{"compound": "rhombohedral AlB3As4", "space_group": "R3m", "system": "pressurized to 4 GPa", "method": "GFN1-xTB (tight binding)", "density of electronic states g(E) within roughly 0.2 eV on either side of the Fermi level [states/eV per atom]": 0.063}
{"compound": "tetragonal Zn2Cu", "space_group": "P4/nmm", "system": "biaxially strained by -3.6% in the (001) plane", "method": "HSE", "density of electronic states g(E) within roughly 0.2 eV on either side of the Fermi level [states/eV per atom]": 0.176}
{"compound": "L21 MnFe2Ga", "space_group": "Fm-3m", "method": "PBEsol+SOC", "remark": "not the ground state", "density of electronic states g(E) within roughly 0.2 eV on either side of the Fermi level [states/eV per atom]": 1.647, "largest local magnetic moment (spin contribution) [μ_B]": 1.986, "maximum absolute local orbital moment [μ_B]": 0.087}
{"compound": "hcp Fe", "method": "LDA (VWN)", "density of electronic states g(E) within roughly 0.2 eV on either side of the Fermi level [states/eV per atom]": 1.190, "average electron speed at the Fermi level [10⁵ m/s]": 3.795}